Within r2SCAN+rVV10, Ru substituting for Ti in Ruddlesden-Popper Sr2TiO4 (space group I4/mmm) (1 in 5) (remark: doubtful: it includes the strain energy of another functional's geometry) is found to have a substitution energy of 6.80 eV.